- Si–Cl bond cleavage in SiCl<sub>2</sub>(OH)-Cl by HF in aqueous solution, 3 further explicit waters, etchant at 1 mol/L, associative path: r2SCAN-D4/SMD//B3LYP-D4 (remark: this method missed its lab check; the change with temperature is unreliable) log₁₀(k<sub>TST</sub>/s⁻¹) per bond (80 °C, [etchant] = 1 M) 5.3
- water-induced Ge–O bond scission in aqueous Ge(OH)F<sub>2</sub>-OGe(OH)<sub>3</sub> (a molecular model of GeO<sub>2</sub>), 3 further explicit waters, in pure water, associative path: r2SCAN-D4/SMD//B3LYP-D4 (remark: this method missed its lab check; the change with temperature is unreliable) base-10 logarithm of the per-bond Eyring rate (s⁻¹) in neat water at 80 °C 9.0, base-10 logarithm of the per-bond Eyring rate (s⁻¹) in neat water at 160 °C 9.3
- oxidation of the Si–Ge bond in SiGe (modeled by the cluster Si(GeH<sub>3</sub>)(OH)<sub>2</sub>-GeH<sub>3</sub>) by H<sub>2</sub>O<sub>2</sub> combined with HCl in aqueous solution, 3 further explicit waters, etchant at 1 mol/L, its parts already together, multistep oxidation: r2SCAN-D4/SMD//B3LYP-D4 (remark: this method missed its lab check; the change with temperature is unreliable; ωB97M-V's barriers for Ge and SiGe are far above those from measured etch rates) log10 k (Eyring, per bond, k in s⁻¹, 80 °C, 1 M preassociated etchant) 3.7
- Si-Ge bond breaking by F⁻(aq) in SiGe modeled as a Si(SiH<sub>3</sub>)<sub>2</sub>(OH)-GeH<sub>3</sub> cluster, 3 further explicit waters, etchant at 1 mol/L, associative path: LC-ωPBE-D3(BJ)/SMD//B3LYP-D4 (remark: this method missed its lab check; the change with temperature is unreliable; rough, as its top isn't a saddle; a lower path may exist; ωB97M-V's barriers for Ge and SiGe are far above those from measured etch rates) log₁₀(k<sub>TST</sub>/s⁻¹) per bond (80 °C, [etchant] = 1 M) -1.5
- H<sub>3</sub>PO<sub>4</sub>-mediated Ge–O bond scission in the GeO<sub>2</sub> model cluster Ge(OH)<sub>2</sub>F-OGe(OH)<sub>3</sub> in water, 3 further explicit waters, etchant at 1 mol/L, associative path: LC-ωPBE-D3(BJ)/SMD//B3LYP-D4 (remark: this method missed its lab check; the change with temperature is unreliable) log₁₀(k<sub>TST</sub>/s⁻¹) per bond (80 °C, [etchant] = 1 M) 5.6, log₁₀(k<sub>TST</sub>/s⁻¹) per bond (160 °C, [etchant] = 1 M) 4.6
- the aqueous oxidation of the Si-Si bond of Si(OH)3-SiH3 (a cluster model of silicon) by H2O2 with HCl, 3 further explicit waters, etchant at 1 mol/L, its parts already together, multistep oxidation: PBE0-D3(BJ)/SMD//B3LYP-D4 (remark: this method missed its lab check; the change with temperature is unreliable) log10 k (Eyring, per bond, k in s⁻¹, 80 °C, 1 M preassociated etchant) 0.2
- the aqueous cleavage of the Ge-H bond of GeH(GeH3)2-H (a cluster model of germanium) by OH⁻, 3 further explicit waters, etchant at 1 mol/L, direct path with no adduct: LC-ωPBE-D3(BJ)/SMD//B3LYP-D4 (remark: this method missed its lab check; the change with temperature is unreliable; rough, as its top isn't a saddle; ωB97M-V's barriers for Ge and SiGe are far above those from measured etch rates) log₁₀(k<sub>TST</sub>/s⁻¹) per bond (80 °C, [etchant] = 1 M) -7.3
- Si nitride Si-N bond cleavage by HF + H<sub>3</sub>O⁺ (Si(NH<sub>2</sub>)<sub>2</sub>(OH)-NH<sub>2</sub> cluster, water as solvent), 3 further explicit waters, etchant at 1 mol/L, its parts already together, associative path: r2SCAN-D4/SMD//B3LYP-D4 (remark: this method missed its lab check; the change with temperature is unreliable; another path, with a much lower barrier, may be taken instead; ωB97M-V's Si-N barriers are far below those from measured etch rates) log10 k (Eyring, per bond, k in s⁻¹, 80 °C, 1 M preassociated etchant) 5.6
- HF-mediated Al–O bond scission in the Al<sub>2</sub>O<sub>3</sub> model cluster Al(OH)F(H<sub>2</sub>O)-OAl(OH)<sub>2</sub>(H<sub>2</sub>O) in water, 3 further explicit waters, etchant at 1 mol/L, a path on which the metal first binds the new group: r2SCAN-D4/SMD//B3LYP-D4 (remark: this method missed its lab check; the change with temperature is unreliable; the metal has fewer neighbors than in many solids, so may react far more easily than its film; the metal may hold too few waters; ωB97M-V's barriers on metals are below measured ones; forms with a further bridge, which can be much lower, were left out) log₁₀(k<sub>TST</sub>/s⁻¹) per bond (80 °C, [etchant] = 1 M) 4.0
- Si–H bond scission by F⁻(aq) in the silicon model cluster SiH<sub>2</sub>(SiH<sub>3</sub>)–H, 3 further explicit waters, etchant at 1 mol/L, associative path: DLPNO-CCSD(T)/CBS//B3LYP-D4 plus ωB97M-V/SMD solvation (remark: this method missed its lab check; the change with temperature is unreliable) log₁₀(k<sub>TST</sub>/s⁻¹) per bond (80 °C, [etchant] = 1 M) -6.7
- wet-etch step in which HCl in water breaks the Si–Si bond of the SiH<sub>3</sub>-SiH<sub>3</sub> model of silicon, 3 further explicit waters, etchant at 1 mol/L, its parts already together, direct path with no adduct: LC-ωPBE-D3(BJ)/SMD//B3LYP-D4 (remark: this method missed its lab check; the change with temperature is unreliable) log10 k (Eyring, per bond, k in s⁻¹, 80 °C, 1 M preassociated etchant) -8.9
- aqueous cleavage of the In-O bond of In(OH)2(H2O)-OIn(OH)2(H2O) (a cluster model of In2O3) by oxalic acid, 3 further explicit waters, etchant at 1 mol/L, a path on which the metal first binds the new group: LC-ωPBE-D3(BJ)/SMD//B3LYP-D4 (remark: this method missed its lab check; the change with temperature is unreliable; rough, as its top isn't a saddle; the metal has fewer neighbors than in many solids, so may react far more easily than its film; the metal may hold too few waters; ωB97M-V's barriers on metals are below measured ones; forms with a further bridge, which can be much lower, were left out) log₁₀(k<sub>TST</sub>/s⁻¹) per bond (80 °C, [etchant] = 1 M) 4.6
- H<sub>2</sub>SO<sub>4</sub>-mediated Si–O bond scission in the SiO<sub>2</sub> model cluster Si(OH)<sub>2</sub>F-OSi(OH)<sub>3</sub> in water, 3 further explicit waters, etchant at 1 mol/L, its parts already together, associative path: ωB97M-V/C-PCM//B3LYP-D4 (remark: this method missed its lab check; the change with temperature is unreliable) log10 k (Eyring, per bond, k in s⁻¹, 80 °C, 1 M preassociated etchant) 0.3, log10 k (Eyring, per bond, k in s⁻¹, 160 °C, 1 M preassociated etchant) 0.4
- aqueous cleavage of the Si-O bond of Si(OH)3-OCH3 (a cluster model of deposited SiO2) by HF2⁻, 3 further explicit waters, etchant at 1 mol/L, associative path: ωB97M-V/C-PCM//B3LYP-D4 (remark: this method missed its lab check; the change with temperature is unreliable) log₁₀(k<sub>TST</sub>/s⁻¹) per bond (80 °C, [etchant] = 1 M) 2.6
- breaking of the Si-N bond by F⁻(aq) in silicon nitride modeled as the cluster Si(NHSiH<sub>3</sub>)F<sub>2</sub>-NHSiH<sub>3</sub>, 3 further explicit waters, etchant at 1 mol/L, associative path: r2SCAN-D4/SMD//B3LYP-D4 (remark: this method missed its lab check; the change with temperature is unreliable; ωB97M-V's Si-N barriers are far below those from measured etch rates) log₁₀(k<sub>TST</sub>/s⁻¹) per bond (80 °C, [etchant] = 1 M) 3.9
- reaction of Si(OH)<sub>3</sub>–OSiH<sub>3</sub> (model compound for SiO<sub>2</sub>) with HF and the H<sub>3</sub>O⁺ ion that cleaves the Si–O linkage in water, 3 further explicit waters, etchant at 1 mol/L, its parts already together, associative path: LC-ωPBE-D3(BJ)/SMD//B3LYP-D4 (remark: this method missed its lab check; the change with temperature is unreliable) log10 k (Eyring, per bond, k in s⁻¹, 80 °C, 1 M preassociated etchant) 1.2
- breaking of the Ge-O bond in a cluster model of GeO<sub>2</sub>, GeCl<sub>2</sub>(OH)-OGeH<sub>3</sub>, by aqueous H<sub>2</sub>O<sub>2</sub> along a pathway that preserves the latter's O-O bond, 3 further explicit waters, etchant at 1 mol/L, associative path: ωB97M-V/C-PCM//B3LYP-D4 (remark: this method missed its lab check; the change with temperature is unreliable) log₁₀(k<sub>TST</sub>/s⁻¹) per bond (80 °C, [etchant] = 1 M) 3.6
- water-induced Si–Ge bond scission in aqueous SiH(GeH<sub>3</sub>)<sub>2</sub>-GeH<sub>3</sub> (a molecular model of SiGe), 3 further explicit waters, in pure water, associative path: LC-ωPBE-D3(BJ)/SMD//B3LYP-D4 (remark: this method missed its lab check; the change with temperature is unreliable; ωB97M-V's barriers for Ge and SiGe are far above those from measured etch rates) base-10 logarithm of the per-bond Eyring rate (s⁻¹) in neat water at 80 °C -8.1, base-10 logarithm of the per-bond Eyring rate (s⁻¹) in neat water at 160 °C -5.7
- aqueous oxidation of the Si-Si bond of Si(OSiH3)(SiH3)(OH)-SiH3 (a cluster model of silicon with oxygen) by HO2⁻, 3 further explicit waters, etchant at 1 mol/L, multistep oxidation: ωB97M-V/C-PCM//B3LYP-D4 (remark: this method missed its lab check; the change with temperature is unreliable) log₁₀(k<sub>TST</sub>/s⁻¹) per bond (80 °C, [etchant] = 1 M) 8.5
- cleavage by aqueous H<sub>3</sub>PO<sub>4</sub> of the Ge–N bond in a Ge(OH)<sub>3</sub>-NH<sub>2</sub> cluster modeling the oxidized surface of germanium nitride, 3 further explicit waters, etchant at 1 mol/L, associative path: PBE0-D3(BJ)/SMD//B3LYP-D4 (remark: this method missed its lab check; the change with temperature is unreliable) log₁₀(k<sub>TST</sub>/s⁻¹) per bond (80 °C, [etchant] = 1 M) 6.7, log₁₀(k<sub>TST</sub>/s⁻¹) per bond (160 °C, [etchant] = 1 M) 8.0
- the aqueous cleavage of the Ge-O bond of GeF3-OGe(OH)3 (a cluster model of GeO2) by F⁻, 3 further explicit waters, etchant at 1 mol/L, associative path: LC-ωPBE-D3(BJ)/SMD//B3LYP-D4 (remark: this method missed its lab check; the change with temperature is unreliable) log₁₀(k<sub>TST</sub>/s⁻¹) per bond (80 °C, [etchant] = 1 M) 7.4
- aqueous Si–F bond cleavage in Si(OH)<sub>3</sub>-F by H2O with the assistance of NH<sub>3</sub>, 3 further explicit waters, etchant at 1 mol/L, associative path: DLPNO-CCSD(T)/CBS//B3LYP-D4 plus ωB97M-V/SMD solvation (remark: this method missed its lab check; the change with temperature is unreliable) log₁₀(k<sub>TST</sub>/s⁻¹) per bond (80 °C, [etchant] = 1 M) 4.8
- cleavage of the Si–H bond in Si(SiH<sub>3</sub>)<sub>2</sub>F-H (Si cluster model) by aqueous OH⁻, 3 further explicit waters, etchant at 1 mol/L, associative path: ωB97M-V/C-PCM//B3LYP-D4 (remark: this method missed its lab check; the change with temperature is unreliable) log₁₀(k<sub>TST</sub>/s⁻¹) per bond (80 °C, [etchant] = 1 M) 5.5
- aqueous reaction of water with Si(OH)<sub>3</sub>-NH<sub>2</sub> (a model cluster for silicon nitride) that breaks the Si–N bond with the help of H<sub>2</sub>PO<sub>4</sub>⁻, 3 further explicit waters, etchant at 1 mol/L, associative path: PBE0-D3(BJ)/SMD//B3LYP-D4 (remark: this method missed its lab check; the change with temperature is unreliable; ωB97M-V's Si-N barriers are far below those from measured etch rates) log₁₀(k<sub>TST</sub>/s⁻¹) per bond (80 °C, [etchant] = 1 M) 8.8, log₁₀(k<sub>TST</sub>/s⁻¹) per bond (160 °C, [etchant] = 1 M) 7.7
- Ge–H bond oxidation in Ge(GeH<sub>3</sub>)F<sub>2</sub>-H (germanium cluster model) by aqueous peracetic acid (PAA), 3 further explicit waters, etchant at 1 mol/L, one-step oxidation: r2SCAN-D4/SMD//B3LYP-D4 (remark: this method missed its lab check; the change with temperature is unreliable; B3LYP-D4 and ωB97M-V disagree, so the saddle may be misplaced; ωB97M-V's barriers for Ge and SiGe are far above those from measured etch rates) log₁₀(k<sub>TST</sub>/s⁻¹) per bond (80 °C, [etchant] = 1 M) 1.7
- the aqueous cleavage of the Ge-Cl bond of Ge(OH)3-Cl by acid hydrolysis with H3O⁺, 3 further explicit waters, etchant at 1 mol/L, associative path: PBE0-D3(BJ)/SMD//B3LYP-D4 (remark: this method missed its lab check; the change with temperature is unreliable; probably too high, as the hydronium must stay beside the bond) log₁₀(k<sub>TST</sub>/s⁻¹) per bond (80 °C, [etchant] = 1 M) -0.3, log₁₀(k<sub>TST</sub>/s⁻¹) per bond (160 °C, [etchant] = 1 M) 0.0
- Si–Si bond cleavage by water in the Si cluster model SiH<sub>2</sub>(OH)-SiH<sub>2</sub>SiH<sub>3</sub> in the aqueous phase, 3 further explicit waters, in pure water, direct path with no adduct: r2SCAN-D4/SMD//B3LYP-D4 (remark: this method missed its lab check; the change with temperature is unreliable) base-10 logarithm of the per-bond Eyring rate (s⁻¹) in neat water at 80 °C -1.6, base-10 logarithm of the per-bond Eyring rate (s⁻¹) in neat water at 160 °C -0.4
- HF-mediated Si–O bond scission in the SiO<sub>2</sub> model cluster Si(OSiH<sub>3</sub>)F<sub>2</sub>-OSiH<sub>3</sub> in water, no further explicit waters, etchant at 1 mol/L, associative path: ωB97M-V/C-PCM//B3LYP-D4 (remark: this method missed its lab check; the change with temperature is unreliable) log₁₀(k<sub>TST</sub>/s⁻¹) per bond (80 °C, [etchant] = 1 M) -4.7
- the aqueous cleavage of the Si-Si bond of SiH(SiH3)(OH)-SiH3 (a cluster model of silicon) by water (helped by H3PO4), 3 further explicit waters, etchant at 1 mol/L, associative path: DLPNO-CCSD(T)/CBS//B3LYP-D4 plus ωB97M-V/SMD solvation (remark: this method missed its lab check; the change with temperature is unreliable) log₁₀(k<sub>TST</sub>/s⁻¹) per bond (80 °C, [etchant] = 1 M) -7.3, log₁₀(k<sub>TST</sub>/s⁻¹) per bond (160 °C, [etchant] = 1 M) -5.5
- HO<sub>2</sub>⁻-mediated Ge–Ge bond oxidation of the Ge model cluster Ge(GeH<sub>3</sub>)<sub>3</sub>–GeH<sub>3</sub> in water, 3 further explicit waters, etchant at 1 mol/L, multistep oxidation: LC-ωPBE-D3(BJ)/SMD//B3LYP-D4 (remark: this method missed its lab check; the change with temperature is unreliable; ωB97M-V's barriers for Ge and SiGe are far above those from measured etch rates) log₁₀(k<sub>TST</sub>/s⁻¹) per bond (80 °C, [etchant] = 1 M) -10.4
- H<sub>3</sub>PO<sub>4</sub>-mediated Ge–O bond scission in the GeO<sub>2</sub> model cluster Ge(OH)<sub>3</sub>-OGe(OH)<sub>3</sub> in water, 3 further explicit waters, etchant at 1 mol/L, associative path: PBE0-D3(BJ)/SMD//B3LYP-D4 (remark: this method missed its lab check; the change with temperature is unreliable) log₁₀(k<sub>TST</sub>/s⁻¹) per bond (80 °C, [etchant] = 1 M) 6.3, log₁₀(k<sub>TST</sub>/s⁻¹) per bond (160 °C, [etchant] = 1 M) 5.1
- HCl-mediated Ti–O bond scission in the TiO<sub>2</sub> model cluster Ti(OH)<sub>3</sub>-OTi(OH)<sub>3</sub> in water, 3 further explicit waters, etchant at 1 mol/L, its parts already together, a path on which the metal first binds the new group: PBE0-D3(BJ)/SMD//B3LYP-D4 (remark: this method missed its lab check; the change with temperature is unreliable; the metal has fewer neighbors than in many solids, so may react far more easily than its film; the metal may hold too few waters; ωB97M-V's barriers on metals are below measured ones; forms with a further bridge, which can be much lower, were left out) log10 k (Eyring, per bond, k in s⁻¹, 80 °C, 1 M preassociated etchant) 5.2